{"formula": "HfNi2Si2", "sg": "I4/mmm", "case": "Bi substituting for Ni, 10% Bi", "xc": "PBEsol", "density of states within about 0.4 eV of the Fermi energy [states/eV per atom]": 0.418}